Simulation summary

We ran r²SCAN on Ti₃Ga/6H-SiC(0001) and found that its interface energy is 0.43 J/m^2.